Calculated properties

Task: estimate the DFT-r2SCAN result for Ga2Co4Ca3 (space group C2/m).
Answer: smallest cobalt–cobalt separation d_min 2.36 Å, minimum cobalt–gallium bond distance d_min 2.42 Å and minimum calcium–cobalt bond distance d_min 2.77 Å

Task: estimate the DFT-r2SCAN result for ordered ScIn0.8Ga0.2 (space group P4/mmm).
Answer: minimum scandium–gallium bond distance d_min 2.93 Å and minimum scandium–indium bond distance d_min 3.13 Å

Task: estimate the DFT-r2SCAN result for YSc2NiCu2Al3 (space group Amm2).
Answer: minimum nickel–aluminum bond distance d_min 2.47 Å, minimum copper–aluminum bond distance d_min 2.55 Å, minimum scandium–nickel bond distance d_min 2.70 Å and minimum yttrium–nickel bond distance d_min 2.85 Å

Task: estimate the DFT-r2SCAN result for Bi2YbS4 (space group Pnma).
Answer: minimum bismuth–sulfur bond distance d_min 2.62 Å and minimum ytterbium–sulfur bond distance d_min 2.87 Å

Task: estimate the DFT-r2SCAN result for AlCuHf2 (space group Amm2).
Answer: minimum copper–aluminum bond distance d_min 2.50 Å, minimum hafnium–copper bond distance d_min 2.81 Å and minimum hafnium–aluminum bond distance d_min 2.83 Å

Task: estimate the DFT-r2SCAN result for Co3Ti2Si (space group P63/mmc).
Answer: minimum cobalt–silicon bond distance d_min 2.31 Å and minimum titanium–cobalt bond distance d_min 2.64 Å

Q: What does r2SCAN+U give for HfPaFe2O8 (space group I-4m2)?
A: The minimum iron–oxygen bond distance d_min is 1.83 Å, the minimum hafnium–oxygen bond distance d_min is 2.12 Å and the minimum protactinium–oxygen bond distance d_min is 2.18 Å.

Q: What does DFT-r2SCAN give for La3Pt2Cu4 (space group C2/m)?
A: The smallest copper–copper separation d_min is 2.41 Å, the minimum platinum–copper bond distance d_min is 2.56 Å and the minimum lanthanum–platinum bond distance d_min is 3.10 Å.

Task: estimate the DFT-r2SCAN result for CuBiTeO6 (space group Pc).
Answer: minimum tellurium–oxygen bond distance d_min 1.91 Å, minimum copper–oxygen bond distance d_min 1.95 Å and minimum bismuth–oxygen bond distance d_min 2.17 Å

Q: What does DFT-r2SCAN give for ordered MnGa0.5Al0.5 (space group Pmmm)?
A: The minimum manganese–aluminum bond distance d_min is 2.67 Å and the minimum manganese–gallium bond distance d_min is 2.67 Å.

Task: estimate the r2SCAN+rVV10 result for USrCs2Se4 (space group P2/m).
Answer: minimum uranium–selenium bond distance d_min 2.81 Å, minimum strontium–selenium bond distance d_min 3.09 Å and minimum cesium–selenium bond distance d_min 3.52 Å

Q: What does DFT-r2SCAN give for Zn8LaCa3 (space group P3m1)?
A: The smallest zinc–zinc separation d_min is 2.69 Å, the minimum calcium–zinc bond distance d_min is 3.12 Å and the minimum lanthanum–zinc bond distance d_min is 3.17 Å.